A thin film exposing the (001) face of NbC (around 9 angstroms thick, outermost niobium swapped out for zirconium) was studied in PW91, where its electron work function equals 3.39 eV.